First-principles data

Formula, Space group, Case, Theory, Result
D024 TiPd3, P63/mmc, "Au substituting for Pd (site 1 of 2), 8.33% Au", r2SCAN+SOC, density of states N(E) averaged over approximately E_F ± 0.4 eV 0.622 states/eV per atom
LaIr2GeP, "P4/nmm, tetragonal", "(100)-oriented surface, 8.3 Å thick layer", HISS+SOC, work function 3.94 eV